Computed values

PET-OMat-S (machine-learned potential) run on scandium indium lead bromide ScInPbBr6 in P312 (remark: without LO-TO splitting) finished: highest Γ-point phonon frequency = 214 cm⁻¹
DFT (r2SCAN) run on CsRbMg3SiAs4 in P2, +3% shear strain between [010] and [100] (remark: without LO-TO splitting) finished: highest Γ-point phonon frequency = 379 cm⁻¹